First-principles data

iPrOH adsorbed on TiN(111), with a full layer of NH in the places of the next N, coverage 1.08 per nm², intact; rev-vdW-DF2 (remark: not checked against measurements; an idealized termination); adsorbate binding energy Eb (more negative = stronger binding) -0.44 eV
HCOOH adsorbed on bare β-Ga2O3(010), coverage 0.73 per nm², intact; rev-vdW-DF2//r2SCAN+rVV10 (remark: the surface is metastable, as it has a lower form; at best metastable, as a reacted form is lower in r2SCAN+rVV10; a bond of the surface opens); adsorbate binding energy Eb (more negative = stronger binding) -1.87 eV
H2O on α-cristobalite SiO2 (101) with 4.9 Si-H groups per square nanometre, molecular adsorbate, areal density 0.61 nm⁻²; RPA@PBEsol//r2SCAN+rVV10 (remark: not checked against measurements); adsorbate binding energy Eb (more negative = stronger binding) -0.17 eV
thiophene adsorbed on bare W(110), molecular adsorbate, areal density 0.88 nm⁻²; rev-vdW-DF2 (remark: the same calculation in r2SCAN+rVV10 missed its lab check; at best metastable, as a reacted form is lower in r2SCAN+rVV10); adsorbate binding energy Eb (more negative = stronger binding) -2.76 eV
HNMe2 adsorbed on Si(111), with one H on each top Si atom, coverage 0.87 per nm², intact; HSE06-D3//r2SCAN+rVV10 (remark: not checked against measurements); adsorbate binding energy Eb (more negative = stronger binding) -0.31 eV
CH3CCH on Ru(10-15); RPBE//rev-vdW-DF2 (remark: the same calculation in rev-vdW-DF2 missed its lab check); adsorption energy ΔE_ads (exothermic negative) -2.19 eV; formation energy referenced to gas-phase CH4 and H2 2.78 eV
WCl5 on amorphous HfO2 with 6.7 OH/nm², molecular adsorbate, areal density 0.84 nm⁻²; HSE06-D3//r2SCAN+rVV10 (remark: not checked against measurements; one small patch, and a learned potential made the glass; a bond of the surface opens); adsorbate binding energy Eb (more negative = stronger binding) -3.20 eV
SiCl4 adsorbed on GaN(10-10), with one F on each top Ga and one H on each top N, molecular adsorbate, areal density 1.01 nm⁻²; ωB97M-V//r2SCAN+rVV10 (remark: not checked against measurements; at best metastable, as a reacted form is lower in r2SCAN+rVV10); adsorbate binding energy Eb (more negative = stronger binding) -0.54 eV
CH2NH* on the Si-terminated hexagonal MoSi2(10-11) surface; optB88-vdW//rev-vdW-DF2 (remark: the same calculation in rev-vdW-DF2 missed its lab check); adsorption energy ΔE_ads (exothermic negative) -2.11 eV; E_f [CH4(g)/NH3(g)/H2(g) reference] 0.24 eV
Ru(chd)(CO)3 adsorbed on Al-terminated RuAl(100), chd: 1,3-cyclohexadiene; optB88-vdW//rev-vdW-DF2 (remark: the same calculation in rev-vdW-DF2 missed its lab check; an adsorbed state has a lower form, perhaps behind a barrier); adsorption energy ΔE_ads (exothermic negative) -1.41 eV; reaction energy to form it from solid ruthenium and gaseous CH4, H2O and H2 10.28 eV
WCl5 adsorbed on a β-Si3N4(0001) surface terminated with 6.0 OH nm⁻² and 6.0 NH nm⁻², molecular adsorbate, areal density 0.67 nm⁻²; r2SCAN+rVV10 (remark: not checked against measurements; the surface is metastable, as it has a lower form; a bond of the surface opens); adsorbate binding energy Eb (more negative = stronger binding) -1.71 eV
Ir(acac)3 on Ir(211), acac: acetylacetonate; RPBE//rev-vdW-DF2 (remark: the same calculation in rev-vdW-DF2 missed its lab check); adsorption energy ΔE_ads (exothermic negative) -0.34 eV; reaction energy to form it from solid iridium and gaseous CH4, H2O and H2 19.88 eV
cyclo[CH2CH2CH2CHCH] adsorbed on Si-terminated C49-TiSi2(021) (axes a < c < b); optB88-vdW//rev-vdW-DF2 (remark: the same calculation in rev-vdW-DF2 missed its lab check); adsorption energy ΔE_ads (exothermic negative) -1.23 eV; formation energy referenced to gas-phase CH4 and H2 3.57 eV
SiH2Cl2 on an isolated monolayer of MoS2, molecular adsorbate, areal density 0.72 nm⁻²; RPBE-D3//r2SCAN+rVV10 (remark: not checked against measurements); adsorbate binding energy Eb (more negative = stronger binding) -0.36 eV
ZrCl4 on clean GaAs(110), molecular adsorbate, areal density 0.74 nm⁻²; ωB97M-V//r2SCAN+rVV10 (remark: the same calculation in r2SCAN+rVV10 missed its lab check); adsorbate binding energy Eb (more negative = stronger binding) -1.32 eV
3-hexyne adsorbed on bare RuO2(110), molecular adsorbate, areal density 0.85 nm⁻²; r2SCAN+rVV10 (remark: this method missed its lab check; the slab's magnetism is unchecked; the slab's magnetism is probably much exaggerated); adsorbate binding energy Eb (more negative = stronger binding) -2.83 eV
Co(Me-amd)2 adsorbed on Co/Si-terminated CoSi(100), Me-amd: N,N'-dimethylacetamidinate; rev-vdW-DF2 (remark: this method missed its lab check); adsorption energy ΔE_ads (exothermic negative) -4.86 eV; reaction energy to form it from solid cobalt and gaseous CH4, NH3 and H2 5.79 eV
Pt(MeCp)Me3 adsorbed on bare Si0.5Ge0.5(100), with buckled dimers (p(2×2)), molecular adsorbate, areal density 0.82 nm⁻²; ωB97M-V//r2SCAN+rVV10 (remark: the same calculation in r2SCAN+rVV10 missed its lab check; partly dissociated, with a bond stretched by over 18%; one random arrangement of the alloy; at best metastable, as a reacted form is lower in r2SCAN+rVV10); adsorbate binding energy Eb (more negative = stronger binding) -2.00 eV
CH3F on Rh(111); rev-vdW-DF2 (remark: this method missed its lab check); adsorption energy ΔE_ads (exothermic negative) -0.24 eV; E_f [CH4(g)/HF(g)/H2(g) reference] 0.87 eV
Hf(NMe2)4 adsorbed on bare θ-TaN(0001), ending in Ta, molecular adsorbate, areal density 1.12 nm⁻²; r2SCAN+rVV10 in VASP (remark: this method missed its lab check; the surface is metastable, as it has a lower form; at best metastable, as a reacted form is lower in r2SCAN+rVV10); adsorbate binding energy Eb (more negative = stronger binding) -4.11 eV
SiCl4 adsorbed on clean tetragonal W2N(001) (β-Mo2N type), molecular adsorbate, areal density 0.68 nm⁻²; rev-vdW-DF2 (remark: the same calculation in r2SCAN+rVV10 missed its lab check; the surface is metastable, as it has a lower form; at best metastable, as a reacted form is lower in r2SCAN+rVV10; a bond of the surface opens); adsorbate binding energy Eb (more negative = stronger binding) -2.06 eV
Si2H6/Ge(100)-(2×1)-Cl (one Cl bonded to each dimer atom), molecular adsorbate, areal density 0.78 nm⁻²; HSE06-D3//r2SCAN+rVV10 (remark: not checked against measurements; at best metastable, as a reacted form is lower in r2SCAN+rVV10); adsorbate binding energy Eb (more negative = stronger binding) -0.30 eV
TiF4 on unpassivated, bare Co(0001), molecular adsorbate, areal density 1.19 nm⁻²; vdW-DF2 (remark: the same calculation in r2SCAN+rVV10 missed its lab check); adsorbate binding energy Eb (more negative = stronger binding) -0.12 eV
CoCp2 adsorbed on a free sheet of graphene, molecular adsorbate, areal density 0.77 nm⁻²; RPBE-D3//r2SCAN+rVV10 (remark: not checked against measurements); adsorbate binding energy Eb (more negative = stronger binding) -0.63 eV
H2O on fluorinated wurtzite ZnO(0001) (5.6 bridging F/nm²), molecular adsorbate, areal density 0.92 nm⁻²; ωB97M-V//r2SCAN+rVV10 (remark: not checked against measurements; the slab has an unscreened polarization field; a bond of the surface opens); adsorbate binding energy Eb (more negative = stronger binding) -1.06 eV
Al(Me-amd)Cl2 adsorbed on Al-terminated θ-CuAl2(001), Me-amd: N,N'-dimethylacetamidinate; rev-vdW-DF2 (remark: this method missed its lab check); adsorption energy ΔE_ads (exothermic negative) -1.90 eV; formation energy E_f with respect to solid aluminum and gaseous CH4, NH3, HCl and H2 -0.96 eV
HF adsorbed on the Ni/Si termination of NiSi(111); RPBE//rev-vdW-DF2 (remark: the same calculation in rev-vdW-DF2 missed its lab check); adsorption energy ΔE_ads (exothermic negative) -0.06 eV
Hf(MeCp)2Me(OMe) adsorbed on hydroxylated monoclinic ZrO2(-111), with 4.5 bridging OH per nm², molecular adsorbate, areal density 0.75 nm⁻²; ωB97M-V//r2SCAN+rVV10 (remark: not checked against measurements); adsorbate binding energy Eb (more negative = stronger binding) -1.86 eV
SiCl4 adsorbate on the (110) face of fluorinated rutile SnO2, 4.7 terminal F/nm² and 4.7 bridging F/nm², molecular adsorbate, areal density 0.78 nm⁻²; ωB97M-V//r2SCAN+rVV10 (remark: not checked against measurements; depends on the slab's thickness; at best metastable, as a reacted form is lower in r2SCAN+rVV10); adsorbate binding energy Eb (more negative = stronger binding) -0.46 eV
atomic N adsorbed on bare bixbyite Y2O3(111), at an adsorbate coverage of 0.52 per square nanometre; RPBE-D3//r2SCAN+rVV10 (remark: not checked against measurements); adsorbate binding energy Eb (more negative = stronger binding) -1.99 eV; adsorption energy referenced to half a gas-phase N2 molecule 3.06 eV
Si(OEt)4 adsorbed on amorphous Al2O3 with 7.2 F per nm², molecular adsorbate, areal density 0.45 nm⁻²; ωB97M-V//r2SCAN+rVV10 (remark: not checked against measurements; one small patch, and a learned potential made the glass; the surface is metastable, as it has a lower form); adsorbate binding energy Eb (more negative = stronger binding) -2.33 eV
Ru(EtCp)2 adsorbed on bare α-MoO3(010), molecular adsorbate, areal density 0.77 nm⁻²; r2SCAN+rVV10 (remark: not checked against measurements; the gap nearly closes, so it's sensitive to the cell and method); adsorbate binding energy Eb (more negative = stronger binding) -1.11 eV